DFT results

Compound; Symmetry; Case; measured; Method; Remark; Conduction-band effective mass [m_e]
SnCdO₂; P4mm; -; -; rVV10; -; 0.40
MnBr₂; C2/m; (001)-plane biaxial strain: +1.6%, cell clamped out of plane; -; r2SCAN+rVV10; doubtful; 1.79
Li₂SbNbO₆; R3̄; -; -; DFT (PBE); -; 0.70
Cd₂SnGeO₆; R3; -; -; DFT (PBE); -; 0.16
LuGa2AlS6; R3; -; -; rev-vdW-DF2; -; 0.22
Cd5SSe4; R3m; -; -; DFT (PBE); -; 0.07
SnSi₃O₈; P2/m; -; -; DFT (PBEsol); -; 0.43
Na₂SnWO₆; R3̄; -; -; DFT (PBEsol); -; 0.59
Al₂PAs; P4̄m2; -; -; DFT-LDA; -; 0.29
SrAl₂ZrO₆; P4/mmm; under 6 GPa; -; DFT (PBEsol); -; 0.57
Ba₇CaZr₈O₂₄; Pm3̄m; -; -; DFT (PBE); -; 0.50
Ge₃Si₃N₈; Pm; -; -; DFT (PBE); -; 0.37
W₂MoTe₂SSe₃; -; two-dimensional structure; -; DFT (PBEsol); -; 0.53
Ge₂SbInSe₅; P3m1; -; -; DFT (PBE); doubtful; 0.36
W4S3Se5; P3m1; +1% biaxial strain in the (0001) plane; -; PBE+D3(BJ); -; 0.56
β-GaSe; P6₃/mmc; (0001)-plane biaxial strain: +2.4%, cell clamped out of plane; unstrained GaSe (hexagonal, P63/mmc): electron mass = 1.6 m_e (along c); PBE+D3(BJ); -; 0.08